DFT results

Crystal, Space group, System, Functional, Remark, net magnetic moment μ [μB/atom], lab value
NiPt, No. 166, -, LDA, -, 0.46, "NiPt (disordered, Fm-3m): saturation moment per atom 0.25 μB (disordered, vibrating sample magnetometer)"
MgMnC₂O₆, No. 148, -1% biaxial strain parallel to (101̄0), r2SCAN, -, 0.50, -
rutile vanadium(IV) oxide, No. 136, at p = 10 GPa, LDA, -, 0.29, -
Sc₂Mn₂Ni₃Rh, No. 69, -, r2SCAN, -, 1.14, -
WRe₃S₆Te₂, No. 156, -, r²SCAN+rVV10, -, 0.13, -
CsCl-type MnPd, -, +2.4% biaxial strain parallel to (001), rev-vdW-DF2, not the ground state, 2.22, -
NaTiPoTe, No. 166, -, r²SCAN+SOC, -, 0.26, -
Co₃CuAl₂, No. 99, "under biaxial strain of +3% in the (001) plane, other dimensions fixed", PBEsol, -, 0.43, -
MgLa2FeO6, R-3, -, HSE06, -, 0.20, -
Ta6Cr2MoCo3, Immm, -, AM05, -, 0.25, -
InSnCrF₆, No. 143, -, LDA, -, 0.33, -
FeRh2Sb, I4/mmm, -, HSE06, -, 0.89, "FeRh2Sb (phase not stated): saturation moment per atom 0.7 μB (77 K, in 7 kOe)"
Mn₂Fe₂Ni, No. 107, uniaxial strain ε = +1% along [001], LDA, -, 2.55, -
Fe₂Sb₂O₇, No. 12, in the Fe₂As₂O₇ lattice, PBEsol, -, 0.75, -
Ti₃Cu₄, No. 139, +2% biaxial strain parallel to (001), r²SCAN+D3(BJ)-ATM, -, 0.06, -
γ′-Ni3Al, Pm-3m, +3.6% biaxial strain in the (110) plane, SOGGA, -, 0.17, "unstrained Ni3Al (L12, Pm-3m): saturation moment per atom 0.0575 μB"